Simulation summary

Calculations on Te-site S (S_Te) in Bi3SbTe6 (R-3m) (ordered alloy, Wyckoff 6c, site NN: 3 Bi, d_avg = 3.07 Å) with r2SCAN+rVV10 yield a S–Bi nearest-neighbour bond length for charge 0 of 2.75 angstrom and an off-center displacement of S (charge state 0) of 0.48 angstrom.